Q: What does HSE06 ΔSCF on r²SCAN+rVV10 geometries give for an O atom (bonded to C and Hf; one of 4 alike) of intact adsorbed Hf(OEt)4 on amorphous SiO2 with 4.1 OH per nm² (coverage 0.34 per nm²) (remark: its lab check passed, but had no case like this; one small patch, and a learned potential made the glass; the surface is metastable, as it has a lower form; at best metastable, as a reacted form is lower)?
A: The core-level O 1s binding energy (from the vacuum level of the adsorbate-free surface, calibrated to one measured line) is 536.72 eV and the core-level O 1s binding-energy shift (relative to the substrate's own line) is -1.45 eV.